Computed values

Calculations on aqueous-phase acidic hydrolysis of the silicon–nitrogen bond by H₃O⁺ in silicon nitride modeled as the SiF₃-N(SiH₃)₂ cluster (associative pathway, 4 additional explicit waters, etchant concentration 1 mol/L) with ωB97M-V/C-PCM//B3LYP-D4 (remark: this method missed its lab check; probably too high, as the hydronium must stay beside the bond) yield a Gibbs energy of the product complex relative to the separated reactants (25 °C) of -0.8 kJ/mol.
With ωB97M-V/C-PCM//B3LYP-D4, we obtain for Mo–O bond cleavage in MoO₂(OH)-OMoO₂OH (a cluster model of MoO₃) by H₃PO₄ in aqueous solution (4 additional explicit water molecules, 1 M etchant, pathway in which the metal first binds the incoming group) (remark: this method missed its lab check; includes the metal's uptake of water; the metal may hold too few waters; forms with a further bridge, which can be much lower, were left out) a Gibbs energy of the product complex relative to the separated reactants (25 °C) of -22.0 kJ/mol.